Relaxed structures from a DFT study of these cases:
- F on N's site with added H near the interface of Al2O3 on GaN(0001)
- F on N's site near the interface of Al2O3 on GaN(0001)

They can include metastable forms and reference structures, such as a clean host or a free molecule. Learned potentials proposed many of the starting structures, and made any amorphous part.

A periodic cell (Al52FGa75H5N74O79, charge +1), relaxed in r2SCAN:
286
Lattice="11.4785 0 0 -0.4415 11.47 0 -0.3313 -0.3754 23.6772" pbc="T T T"
N 7.851 5.492 0.032
N 0.789 10.082 0.036
N 8.729 2.452 0.107
N 2.519 4.002 0.067
N 10.945 4.779 0.119
N 6.955 8.55 0.148
N 6.531 0.167 0.227
N 0.328 1.682 0.178
N 4.742 6.261 0.167
N 3.899 9.358 0.185
N 1.676 7.057 0.251
N 10.036 7.83 0.295
N 9.147 10.888 0.281
Ga 5.152 1.479 0.663
Ga 2.15 2.189 0.682
Ga 7.345 3.733 0.668
Ga 4.306 4.461 0.736
Ga 2.539 10.622 0.734
Ga 8.29 0.727 0.845
Ga 10.465 3 0.756
Ga 1.217 5.235 0.789
Ga 9.564 5.998 0.791
Ga 6.55 6.746 0.766
Ga 3.473 7.567 0.811
Ga 0.334 8.352 0.828
Ga 5.662 9.823 0.82
Ga 10.958 11.333 0.788
Ga 8.674 9.083 0.879
N 5.176 1.437 2.657
N 2.101 2.19 2.656
N 10.487 2.96 2.708
N 7.385 3.725 2.672
N 4.301 4.483 2.7
N 1.215 5.254 2.739
N 9.594 6.009 2.741
N 6.522 6.783 2.728
N 2.532 10.617 2.699
N 10.94 11.368 2.732
N 8.276 0.685 2.774
N 3.426 7.556 2.754
N 0.342 8.324 2.768
N 8.708 9.087 2.803
N 5.64 9.849 2.759
Ga 3.424 0.93 3.327
Ga 0.342 1.69 3.341
Ga 5.631 3.208 3.323
Ga 2.545 3.96 3.329
Ga 4.756 6.263 3.34
Ga 6.496 0.18 3.359
Ga 8.711 2.477 3.359
Ga 10.917 4.739 3.356
Ga 7.826 5.493 3.356
Ga 1.661 7.036 3.378
Ga 10.038 7.796 3.369
Ga 6.945 8.562 3.403
Ga 3.861 9.355 3.355
Ga 0.786 10.112 3.381
Ga 9.166 10.878 3.39
N 6.503 0.173 5.313
N 3.415 0.923 5.292
N 0.332 1.683 5.304
N 8.717 2.457 5.32
N 5.63 3.218 5.291
N 2.541 3.955 5.288
N 10.902 4.73 5.311
N 7.83 5.51 5.316
N 4.752 6.278 5.3
N 1.647 7.027 5.348
N 10.034 7.797 5.323
N 3.859 9.353 5.312
N 0.772 10.107 5.328
N 9.169 10.868 5.344
N 6.952 8.577 5.353
Ga 5.174 1.441 5.938
Ga 7.391 3.73 5.948
Ga 4.305 4.492 5.913
Ga 1.196 5.2 5.893
Ga 3.442 7.564 5.902
Ga 0.305 8.332 5.926
Ga 11.373 -0.091 5.978
Ga 8.272 0.669 5.955
Ga 2.091 2.179 5.951
Ga 10.484 2.943 5.956
Ga 9.591 6.018 5.957
Ga 6.515 6.787 5.957
Ga 8.729 9.081 5.977
Ga 5.626 9.865 5.955
Ga 2.534 10.62 5.958
N -0.09 -0.113 7.938
N 8.275 0.652 7.912
N 5.161 1.451 7.89
N 2.08 2.178 7.919
N 10.49 2.925 7.92
N 7.397 3.738 7.905
N 4.296 4.518 7.868
N 1.177 5.18 7.86
N 9.589 6.023 7.92
N 6.509 6.809 7.914
N 3.41 7.57 7.88
N 0.318 8.313 7.898
N 8.758 9.072 7.938
N 5.621 9.873 7.907
N 2.522 10.616 7.913
Ga 1.633 6.992 8.197
Ga 8.71 2.435 8.531
Ga 5.616 3.234 8.501
Ga 2.559 3.956 8.494
Ga 10.862 4.718 8.536
Ga 4.736 6.305 8.512
Ga 6.966 8.611 8.526
Ga 3.854 9.363 8.533
Ga 6.494 0.201 8.553
Ga 3.413 0.921 8.564
Ga 0.327 1.653 8.605
Ga 7.821 5.528 8.563
Ga 10.065 7.78 8.61
Ga 0.782 10.074 8.591
Ga 9.178 10.867 8.578
F 1.349 6.655 10.113
N 5.601 3.282 10.432
N 6.471 0.281 10.506
N 3.395 0.929 10.523
N 8.699 2.439 10.47
N 2.59 3.961 10.468
N 10.789 4.689 10.523
N 7.79 5.55 10.533
N 4.692 6.378 10.451
N 6.987 8.669 10.464
N 3.883 9.433 10.469
N 9.205 10.881 10.53
N 0.324 1.633 10.61
N 10.127 7.756 10.584
N 0.801 10.04 10.556
Ga 7.372 3.725 11.048
Ga 1.103 4.956 10.993
Ga 10.418 2.879 11.148
Ga 4.351 4.583 11.084
Ga 6.49 6.882 11.107
Ga 8.771 9.107 11.121
Ga 5.659 9.961 11.076
Ga 8.261 0.667 11.184
Ga 5.123 1.547 11.176
Ga 2.111 2.181 11.177
Ga 2.54 10.629 11.202
Ga 9.521 6.023 11.3
Ga 3.572 7.74 11.251
Ga -0.528 11.282 11.294
Ga 0.303 8.387 11.432
H 1.99 7.875 11.688
H 8.313 0.602 12.716
O 1.075 5.078 12.799
O 7.309 3.35 12.866
O 4.811 4.804 12.907
O 6.643 7.387 12.869
O 9.086 8.973 12.947
O 5.37 10.027 12.892
O 4.71 1.994 12.951
O 1.833 2.49 12.993
O 4.048 7.548 12.989
O 10.393 3.005 13.078
O -0.22 10.665 13.076
O 2.571 10.807 13.084
O 9.071 6.117 13.159
O 0.157 7.844 13.257
Al 8.192 7.664 13.706
Al 5.614 3.323 13.752
Al 0.515 3.597 13.801
Al 8.72 2.908 13.896
Al 5.392 8.43 13.864
Al 4.117 6.075 13.957
Al 0.855 6.385 13.976
Al 4.172 10.903 13.959
Al 10.562 9.21 14.139
Al 1.15 11.119 14.324
Al 2.911 2.389 14.435
O 2.479 6.192 14.714
O 8.664 1.33 14.75
O -0.246 5.2 14.837
O 6.995 8.624 14.888
O 5.549 0.511 14.995
O 4.145 3.618 14.983
Al 9.371 5.725 14.953
O 4.32 9.449 15.005
O 9.632 7.632 15.126
O 3.076 0.731 15.174
O 0.438 0.78 15.163
O 6.673 2.988 15.219
O 8.98 4.019 15.188
O 5.116 6.829 15.161
O 0.711 9.607 15.246
O 9.453 10.271 15.249
O 1.424 3.126 15.31
Al 10.167 0.533 15.378
Al 7.04 1.183 15.596
O 7.569 5.956 15.701
Al 7.976 9.655 15.977
Al 6.531 7.324 16.188
Al 7.461 4.229 16.297
Al 4.513 0.862 16.497
Al 2.503 6.534 16.458
Al 0.678 2.019 16.619
Al -0.075 5.14 16.648
O 7.247 11.103 16.568
Al 4.336 3.974 16.718
O 0.783 6.657 16.739
Al 4.119 9.196 16.693
O 10.359 1.54 16.806
O 2.66 8.238 16.835
Al 0.978 8.985 16.88
O 9.792 5.83 16.961
Al 9.609 7.608 17.057
O 7.975 8.289 17.12
O 6.161 1.465 17.206
O 3.815 2.377 17.269
O 5.917 4.525 17.367
O 3.2 5.219 17.395
O 5.364 8.094 17.391
O 10.755 8.899 17.442
O 0.139 3.634 17.497
O 3.997 10.789 17.476
O 8.514 3.837 17.771
Al 9.529 2.453 18.026
Al 7.131 0.374 18.087
O 1.533 1.396 18.104
O 1.544 9.822 18.457
O 8.5 1.177 18.748
Al 9.067 5.358 18.709
Al 3.3 2.316 18.962
O 9.682 7.202 19.006
Al 5.069 7.685 19.09
Al 10.285 9.337 19.114
Al 1.547 -0.034 19.177
Al 5.885 4.636 19.199
O 5.913 10.8 19.267
O -0.623 11.046 19.286
Al 0.326 3.483 19.371
O 2.153 3.676 19.373
Al 2.917 5.33 19.369
O 4.636 6.012 19.405
O 1.645 6.645 19.417
O 3.742 8.822 19.437
O 8.692 10.131 19.37
Al 4.1 10.661 19.381
O 10.567 2.218 19.467
O 10.712 4.962 19.452
O 3.392 0.599 19.602
Al 9.873 0.516 19.684
O 4.812 3.26 19.663
O 7.53 5.205 19.703
Al 1.935 8.448 19.651
Al -0.214 6.673 19.838
Al 7.121 9.686 19.87
O 6.504 8.094 19.951
O 0.099 8.506 20.085
O 1.579 -0.296 21.126
O 6.728 2.077 21.334
O 0.529 3.619 21.304
O 3.028 5.155 21.298
O 3.975 10.622 21.333
O 9.332 0.64 21.411
O 3.402 2.284 21.55
Al 5.235 2.931 21.545
O 5.794 4.769 21.522
O 2.031 8.633 21.472
O 8.955 3.854 21.575
Al 7.593 5.129 21.646
O 10.776 6.317 21.568
O 7.239 9.762 21.641
Al 3.155 0.456 21.672
O 8.017 6.917 21.729
O 4.824 7.638 21.737
O 10.022 9.265 21.748
Al 2.231 3.644 21.847
Al 0.471 9.586 21.767
Al 8.339 2.133 21.898
Al 10.601 4.512 21.912
Al 6.628 8.069 21.889
Al 4.47 5.894 21.983
Al 3.657 8.998 22.007
Al 9.62 7.528 22.147
Al 8.762 10.483 22.139
H -0.028 1.285 22.834
H 6.236 -0.24 22.883
H 1.343 6.71 22.907
N 3.084 0.506 23.645
N 5.255 2.859 23.642

A periodic cell (Al52FGa75H5N74O79, charge +1), relaxed in r2SCAN:
286
Lattice="11.4785 0 0 -0.4415 11.47 0 -0.3313 -0.3754 23.6772" pbc="T T T"
N 7.853 5.505 0.037
N 0.792 10.096 0.036
N 8.733 2.468 0.11
N 2.522 4.014 0.065
N 10.948 4.792 0.122
N 6.532 0.181 0.229
N 0.33 1.699 0.184
N 4.744 6.272 0.176
N 6.955 8.563 0.152
N 3.9 9.37 0.188
N 1.678 7.07 0.251
N 10.036 7.843 0.294
N 9.149 10.905 0.279
Ga 5.152 1.493 0.664
Ga 2.152 2.205 0.688
Ga 7.346 3.747 0.669
Ga 4.305 4.473 0.743
Ga 2.542 10.636 0.735
Ga 8.291 0.742 0.844
Ga 10.467 3.017 0.764
Ga 1.221 5.248 0.79
Ga 9.567 6.011 0.793
Ga 6.551 6.759 0.771
Ga 3.474 7.581 0.815
Ga 0.335 8.366 0.826
Ga 5.662 9.838 0.823
Ga 10.961 11.349 0.786
Ga 8.675 9.1 0.876
N 5.173 1.452 2.66
N 2.1 2.212 2.665
N 10.488 2.981 2.718
N 7.383 3.738 2.673
N 4.295 4.498 2.711
N 1.216 5.271 2.738
N 9.596 6.021 2.745
N 6.518 6.797 2.733
N 2.532 10.633 2.701
N 10.939 11.389 2.73
N 8.273 0.703 2.774
N 3.425 7.571 2.756
N 0.34 8.34 2.765
N 8.705 9.105 2.8
N 5.635 9.865 2.761
Ga 3.42 0.947 3.33
Ga 0.341 1.709 3.346
Ga 5.628 3.224 3.325
Ga 2.538 3.983 3.347
Ga 4.75 6.281 3.35
Ga 6.494 0.195 3.359
Ga 8.712 2.494 3.362
Ga 10.927 4.759 3.37
Ga 7.825 5.506 3.354
Ga 1.659 7.052 3.378
Ga 10.035 7.812 3.364
Ga 6.941 8.579 3.398
Ga 3.856 9.367 3.361
Ga 0.783 10.13 3.377
Ga 9.165 10.896 3.385
N 6.499 0.188 5.315
N 3.407 0.942 5.297
N 0.329 1.704 5.311
N 8.72 2.478 5.325
N 5.626 3.232 5.292
N 2.526 3.988 5.316
N 10.921 4.756 5.331
N 7.827 5.522 5.312
N 4.74 6.297 5.313
N 1.64 7.051 5.337
N 10.023 7.814 5.315
N 6.94 8.596 5.346
N 3.847 9.361 5.322
N 0.765 10.129 5.32
N 9.163 10.89 5.338
Ga 5.169 1.455 5.937
Ga 7.387 3.744 5.947
Ga 4.301 4.505 5.918
Ga 9.589 6.031 5.948
Ga 6.513 6.803 5.944
Ga 3.413 7.573 5.931
Ga 0.3 8.347 5.915
Ga 11.367 -0.073 5.972
Ga 8.268 0.688 5.953
Ga 2.086 2.203 5.959
Ga 10.488 2.971 5.964
Ga 1.204 5.258 5.952
Ga 8.717 9.103 5.959
Ga 5.613 9.879 5.953
Ga 2.524 10.635 5.955
N -0.104 -0.086 7.935
N 8.268 0.675 7.913
N 5.153 1.458 7.889
N 2.078 2.2 7.93
N 10.497 2.963 7.934
N 7.391 3.745 7.905
N 4.298 4.519 7.874
N 1.195 5.259 7.946
N 9.587 6.027 7.908
N 6.518 6.822 7.898
N 3.386 7.571 7.91
N 0.273 8.356 7.853
N 8.725 9.104 7.916
N 5.599 9.889 7.911
N 2.507 10.624 7.914
Ga 1.589 7.088 8.412
Ga 6.487 0.214 8.549
Ga 8.717 2.456 8.529
Ga 5.615 3.235 8.504
Ga 2.559 3.979 8.515
Ga 7.824 5.533 8.549
Ga 4.749 6.305 8.484
Ga 6.947 8.627 8.513
Ga 3.835 9.363 8.527
Ga 3.408 0.924 8.56
Ga 0.321 1.674 8.603
Ga 10.883 4.756 8.561
Ga 10.022 7.803 8.551
Ga 0.757 10.091 8.574
Ga 9.167 10.887 8.57
H 1.194 7.312 10.023
N 5.614 3.25 10.44
N 4.813 6.312 10.417
N 6.463 0.277 10.505
N 3.399 0.883 10.52
N 8.726 2.455 10.471
N 2.62 3.935 10.488
N 7.826 5.524 10.521
N 10.007 7.758 10.514
N 6.954 8.679 10.454
N 3.829 9.368 10.48
N 9.195 10.892 10.525
N 0.321 1.63 10.602
N 10.873 4.754 10.551
N 0.78 10.011 10.554
Ga 7.381 3.714 11.045
Ga 4.381 4.557 11.089
Ga 1.191 4.966 11.101
Ga 6.564 6.866 11.094
Ga 8.725 9.13 11.108
Ga 5.631 9.967 11.082
Ga 8.261 0.68 11.185
Ga 5.111 1.53 11.186
Ga 2.116 2.141 11.154
Ga 10.444 2.905 11.154
Ga 3.757 7.649 11.207
Ga 2.514 10.589 11.219
Ga 9.53 6.024 11.297
Ga 0.191 8.322 11.266
Ga -0.539 11.277 11.304
F 2.199 6.568 11.649
H 8.287 0.611 12.717
O 7.303 3.347 12.861
O 1.002 4.811 12.895
O 4.804 4.827 12.916
O 6.649 7.401 12.854
O 9.1 8.959 12.92
O 5.356 10.077 12.892
O 4.665 2.021 12.967
O 1.843 2.28 12.988
O 4.049 7.628 12.979
O 10.382 2.906 13.092
O 9.081 6.123 13.148
O 0.228 7.766 13.073
O -0.235 10.667 13.078
O 2.558 10.769 13.083
Al 8.196 7.664 13.703
Al 0.545 3.343 13.792
Al 5.623 3.341 13.766
Al 8.702 2.903 13.918
Al 4.111 6.132 13.928
Al 0.867 6.287 13.87
Al 5.405 8.482 13.86
Al 4.141 10.938 13.997
Al 10.566 9.194 14.114
Al 1.142 11.073 14.314
Al 3.007 2.311 14.373
O 2.469 6.198 14.68
O 8.681 1.326 14.766
O -0.247 5.321 14.908
Al 9.411 5.745 14.945
O 7.003 8.642 14.871
O 5.583 0.54 14.992
O 4.178 3.575 14.985
O 4.353 9.481 15.019
O 3.148 0.654 15.148
O 5.112 6.855 15.145
O 9.643 7.661 15.102
O 0.469 0.743 15.19
O 6.72 2.998 15.208
O 9.004 4.042 15.178
O 0.691 9.525 15.201
O 9.454 10.279 15.227
O 1.489 3.052 15.288
Al 10.19 0.532 15.388
Al 7.068 1.191 15.609
O 7.579 5.979 15.679
Al 7.982 9.67 15.963
Al 6.531 7.338 16.174
Al 7.482 4.254 16.288
Al 2.518 6.551 16.427
Al 4.553 0.867 16.511
Al 0.716 2.037 16.628
O 7.26 11.108 16.579
Al 4.333 3.972 16.711
Al -0.063 5.227 16.685
Al 4.14 9.213 16.701
O 10.388 1.589 16.787
O 0.805 6.754 16.825
O 2.697 8.248 16.796
Al 0.963 8.88 16.856
O 9.782 5.87 16.986
Al 9.596 7.639 17.059
O 7.966 8.305 17.107
O 6.189 1.483 17.214
O 3.828 2.37 17.272
O 5.921 4.532 17.349
O 3.196 5.226 17.369
O 5.377 8.1 17.39
O 10.732 8.93 17.433
O 0.204 3.689 17.477
O 4.031 10.801 17.492
O 8.526 3.859 17.766
Al 9.534 2.472 18.016
Al 7.149 0.382 18.097
O 1.553 1.406 18.114
O 1.543 9.797 18.431
O 8.523 1.191 18.74
Al 9.07 5.385 18.714
Al 3.304 2.315 18.964
O 9.682 7.236 19.028
Al 5.079 7.691 19.087
Al 10.291 9.349 19.113
Al 1.564 -0.049 19.157
Al 5.892 4.641 19.182
O 5.932 10.817 19.284
O -0.61 11.06 19.278
O 10.586 2.245 19.446
Al 0.342 3.513 19.356
O 2.171 3.688 19.376
O 10.723 4.989 19.434
Al 2.925 5.343 19.37
O 4.643 6.016 19.388
O 1.657 6.653 19.44
O 3.754 8.831 19.437
O 8.702 10.149 19.378
Al 4.121 10.668 19.394
O 3.404 0.596 19.602
Al 9.895 0.539 19.682
O 4.825 3.266 19.66
O 7.531 5.217 19.7
Al 1.944 8.458 19.651
Al -0.207 6.693 19.845
Al 7.135 9.694 19.876
O 6.51 8.105 19.953
O 0.108 8.522 20.09
O 1.589 -0.295 21.119
O 6.735 2.09 21.338
O 0.534 3.641 21.297
O 3.042 5.163 21.3
O 3.986 10.629 21.341
O 9.346 0.66 21.409
O 3.407 2.292 21.544
Al 5.24 2.944 21.542
O 5.798 4.78 21.529
O 2.04 8.642 21.474
O 8.961 3.868 21.573
Al 7.595 5.141 21.647
O 10.777 6.327 21.57
O 7.249 9.771 21.646
Al 3.159 0.462 21.67
O 8.018 6.927 21.732
O 4.829 7.645 21.739
Al 2.237 3.655 21.843
O 10.028 9.277 21.751
Al 0.478 9.594 21.766
Al 8.346 2.148 21.901
Al 10.607 4.524 21.918
Al 6.631 8.08 21.893
Al 4.476 5.902 21.994
Al 3.663 9.005 22.011
Al 9.621 7.541 22.146
Al 8.771 10.499 22.136
H -0.026 1.306 22.839
H 6.235 -0.226 22.885
H 1.348 6.723 22.907
N 3.084 0.52 23.646
N 5.255 2.873 23.645

A periodic cell (Al52FGa75H5N74O79, charge +3), relaxed in r2SCAN:
286
Lattice="11.4785 0 0 -0.4415 11.47 0 -0.3313 -0.3754 23.6772" pbc="T T T"
N 7.86 5.5 0.038
N 0.797 10.092 0.044
N 8.738 2.463 0.112
N 2.525 4.009 0.077
N 10.954 4.789 0.136
N 6.541 0.175 0.233
N 0.337 1.691 0.189
N 4.751 6.269 0.172
N 6.964 8.559 0.154
N 3.905 9.366 0.194
N 1.685 7.065 0.261
N 10.047 7.837 0.295
N 9.157 10.896 0.287
Ga 5.162 1.487 0.661
Ga 2.159 2.197 0.688
Ga 7.354 3.741 0.667
Ga 4.315 4.466 0.735
Ga 2.547 10.632 0.736
Ga 8.3 0.737 0.844
Ga 10.473 3.008 0.761
Ga 1.228 5.244 0.797
Ga 9.572 6.008 0.794
Ga 6.559 6.754 0.762
Ga 3.484 7.575 0.814
Ga 0.343 8.36 0.828
Ga 5.672 9.833 0.818
Ga 10.967 11.343 0.79
Ga 8.684 9.092 0.876
N 5.188 1.442 2.664
N 2.113 2.2 2.669
N 10.502 2.97 2.721
N 7.399 3.73 2.678
N 4.312 4.486 2.709
N 6.537 6.789 2.732
N 2.543 10.625 2.71
N 10.953 11.378 2.741
N 8.289 0.694 2.779
N 1.23 5.263 2.754
N 9.611 6.016 2.752
N 3.44 7.562 2.769
N 0.356 8.331 2.778
N 8.723 9.095 2.807
N 5.653 9.857 2.765
Ga 3.436 0.94 3.323
Ga 0.355 1.7 3.342
Ga 5.646 3.212 3.317
Ga 2.557 3.969 3.333
Ga 7.842 5.496 3.347
Ga 4.775 6.264 3.328
Ga 3.875 9.366 3.346
Ga 6.511 0.189 3.352
Ga 8.726 2.485 3.357
Ga 10.934 4.746 3.359
Ga 1.673 7.043 3.375
Ga 10.051 7.803 3.364
Ga 6.959 8.568 3.39
Ga 0.796 10.121 3.376
Ga 9.178 10.887 3.384
N 6.521 0.181 5.318
N 3.428 0.933 5.301
N 0.349 1.693 5.317
N 8.739 2.464 5.329
N 5.649 3.216 5.295
N 2.553 3.966 5.312
N 10.931 4.74 5.331
N 7.854 5.51 5.316
N 4.779 6.273 5.299
N 10.051 7.803 5.333
N 3.875 9.364 5.323
N 0.783 10.115 5.338
N 9.182 10.877 5.349
N 1.665 7.036 5.376
N 6.969 8.583 5.352
Ga 8.288 0.679 5.948
Ga 5.19 1.443 5.932
Ga 7.409 3.731 5.938
Ga 4.327 4.486 5.902
Ga 1.216 5.21 5.906
Ga 9.61 6.02 5.947
Ga 6.545 6.788 5.933
Ga 3.475 7.562 5.86
Ga 0.316 8.344 5.915
Ga 5.651 9.874 5.928
Ga 2.542 10.634 5.942
Ga 11.383 -0.078 5.968
Ga 2.107 2.187 5.955
Ga 10.503 2.953 5.957
Ga 8.744 9.091 5.961
N -0.082 -0.099 7.942
N 8.287 0.662 7.921
N 5.174 1.438 7.898
N 2.1 2.188 7.938
N 10.518 2.948 7.936
N 7.417 3.733 7.906
N 4.323 4.502 7.866
N 1.213 5.223 7.946
N 9.614 6.022 7.918
N 6.55 6.809 7.9
N 3.46 7.561 7.863
N 0.339 8.319 7.928
N 8.772 9.08 7.935
N 5.651 9.88 7.916
N 2.531 10.618 7.919
Ga 1.678 7.028 8.13
Ga 3.895 9.365 8.416
Ga 6.511 0.207 8.549
Ga 8.739 2.444 8.524
Ga 5.643 3.217 8.492
Ga 2.591 3.961 8.509
Ga 7.85 5.517 8.544
Ga 4.787 6.278 8.459
Ga 6.987 8.605 8.497
Ga 3.429 0.923 8.568
Ga 0.343 1.667 8.603
Ga 10.888 4.738 8.556
Ga 10.066 7.777 8.582
Ga 0.774 10.096 8.579
Ga 9.186 10.876 8.563
H 2.546 8.927 10.04
N 5.635 3.227 10.43
N 4.804 6.293 10.395
N 3.467 9.211 10.396
N 6.462 0.266 10.527
N 3.401 0.914 10.546
N 8.745 2.447 10.475
N 2.618 3.98 10.483
N 10.863 4.745 10.548
N 7.834 5.518 10.521
N 6.975 8.647 10.455
N 9.192 10.878 10.522
N 0.337 1.634 10.613
N 10.078 7.742 10.554
N 0.765 10.021 10.571
F 1.704 6.942 10.739
Ga 7.396 3.705 11.046
Ga 4.4 4.527 11.073
Ga 1.171 5.018 11.053
Ga 6.552 6.822 11.101
Ga 8.769 9.104 11.106
Ga 8.299 0.699 11.185
Ga 5.115 1.539 11.22
Ga 2.114 2.197 11.184
Ga 10.465 2.913 11.156
Ga 3.737 7.549 11.242
Ga 5.911 10.008 11.216
Ga -0.119 -0.164 11.302
Ga 9.533 6.011 11.319
Ga 2.459 10.683 11.276
Ga 0.122 8.449 11.456
H 8.263 0.532 12.714
O 6.549 7.395 12.84
O 5.134 9.906 12.82
O 7.334 3.318 12.858
O 4.883 4.808 12.86
O 1.137 5.037 12.856
O 9.052 8.927 12.926
O 4.675 2.04 12.992
O 1.845 2.463 12.994
O 3.82 7.393 12.999
O 10.418 3.01 13.077
O 9.03 6.122 13.149
O -0.27 10.615 13.056
O 2.491 10.789 13.112
O 0.234 7.817 13.187
Al 5.655 3.356 13.742
Al 8.108 7.647 13.71
Al 0.54 3.571 13.829
Al 8.752 2.91 13.894
Al 5.239 8.319 13.892
Al 4.042 5.883 14.045
Al 0.865 6.363 14
Al 4.063 10.905 14.037
Al 10.508 9.175 14.178
Al 1.078 11.089 14.321
Al 2.961 2.397 14.416
O 8.665 1.336 14.731
O 2.428 6.158 14.817
O 4.115 3.808 14.943
O -0.26 5.205 14.853
O 6.929 8.63 14.86
O 5.591 0.46 14.971
Al 9.355 5.739 14.953
O 4.237 9.413 15.008
O 3.147 0.709 15.133
O 5.084 6.821 15.1
O 9.641 7.649 15.101
O 0.419 0.764 15.153
O 6.634 2.994 15.226
O 8.964 4.026 15.178
O 0.659 9.576 15.235
O 9.406 10.266 15.22
O 1.462 3.087 15.31
Al 10.143 0.52 15.398
Al 7.05 1.181 15.592
O 7.535 5.968 15.613
Al 7.93 9.649 15.962
Al 6.499 7.314 16.173
Al 7.452 4.244 16.289
Al 4.549 0.858 16.502
Al 2.425 6.533 16.547
Al 0.677 2.02 16.622
O 7.271 11.12 16.572
Al 4.335 4.023 16.724
Al -0.136 5.15 16.68
Al 4.076 9.184 16.719
O 10.357 1.538 16.806
O 0.708 6.668 16.821
O 9.723 5.845 16.931
O 2.607 8.242 16.851
Al 0.937 9.005 16.9
Al 9.592 7.625 17.084
O 7.94 8.269 17.083
O 6.17 1.462 17.196
O 3.83 2.399 17.205
O 5.92 4.577 17.357
O 3.193 5.232 17.432
O 5.326 8.063 17.371
O 10.709 8.949 17.439
O 0.125 3.626 17.476
O 4 10.791 17.468
O 8.505 3.845 17.759
Al 9.537 2.472 18.026
Al 7.149 0.387 18.096
O 1.561 1.399 18.079
O 1.53 9.84 18.455
Al 9.051 5.37 18.711
O 8.505 1.204 18.755
Al 3.289 2.322 18.912
O 9.673 7.209 18.988
Al 5.069 7.693 19.094
Al 10.285 9.374 19.127
Al 1.555 -0.016 19.184
Al 5.883 4.651 19.207
O 5.915 10.816 19.265
O -0.618 11.076 19.297
Al 0.327 3.505 19.375
O 2.15 3.676 19.364
O 10.722 4.986 19.396
Al 2.923 5.33 19.398
O 4.64 6.024 19.425
O 1.659 6.654 19.428
O 3.742 8.839 19.418
O 8.688 10.153 19.368
Al 4.106 10.677 19.39
O 10.577 2.237 19.464
O 3.4 0.618 19.589
O 4.801 3.271 19.635
Al 9.876 0.543 19.694
O 7.529 5.212 19.706
Al 1.936 8.46 19.651
Al -0.211 6.684 19.822
O 6.506 8.113 19.944
Al 7.122 9.707 19.882
O 0.097 8.513 20.072
O 1.589 -0.281 21.129
O 6.731 2.091 21.332
O 0.531 3.647 21.302
O 3.034 5.155 21.308
O 3.977 10.632 21.332
O 9.337 0.654 21.419
Al 5.234 2.937 21.538
O 5.796 4.771 21.52
O 2.033 8.648 21.471
O 3.414 2.294 21.564
O 8.964 3.866 21.578
Al 7.598 5.137 21.648
O 10.769 6.318 21.551
O 7.244 9.774 21.649
Al 3.163 0.47 21.679
O 8.018 6.927 21.73
O 4.827 7.651 21.738
O 10.031 9.276 21.746
Al 0.477 9.602 21.772
Al 8.342 2.145 21.9
Al 2.233 3.647 21.856
Al 10.605 4.522 21.935
Al 6.632 8.08 21.89
Al 4.476 5.903 21.983
Al 3.659 9.009 22.013
Al 9.625 7.536 22.143
Al 8.769 10.495 22.143
H -0.02 1.294 22.845
H 6.249 -0.231 22.888
H 1.355 6.715 22.917
N 3.093 0.514 23.654
N 5.265 2.866 23.65
